DFT results

formula & space group & system & method & remark & result \\
\hline
SnCuAg$_{2}$ & P$\bar{6}$m2 & at p = 8 GPa & MS2 & - & N(E) within ~0.2 eV of E$_{F}$ 0.318 states/eV per atom \\
BaAl4 & I4/mmm & - & GGA-PBE & without LO-TO splitting & highest Γ-point phonon frequency 329 cm^-1 \\
Zr3CN2 & C2/m & C2/m order with 50% unlike pairs & GGA-PBEsol & - & enthalpy of formation -1.66 eV/atom \\
NbGa3 & I4/mmm & - & r2SCAN meta-GGA & without LO-TO splitting & highest Γ-point phonon frequency 249 cm^-1 \\